| compound | system | method | remark | quadrupole coupling C_Q of ⁷¹Ga [MHz] |
|---|---|---|---|---|
| melt-quenched amorphous InGaZnO4 (quench rate 270 K/ps) | Ga atom (bonded to 4 O at 1.83 to 1.86 Å), quenched structure 8, no defects | LAK on r²SCAN geometries | such values missed their lab check; a learned potential made the glass | -19.1 |